[r2SCAN] Pb6STe5 (P-1), neutral Pb vacancy (next to 2 S and 4 Te), 24-atom cell, from the pure elements: energy of formation = 2.1 eV